Simulation summary

At the PBE0-D3(BJ)//ωB97X-D3(BJ) level, gaseous RuH2F2⁻ (doublet, anion of: difluorodihydridoruthenium) shows an electronic energy of the quartet relative to the doublet of 0.24 eV.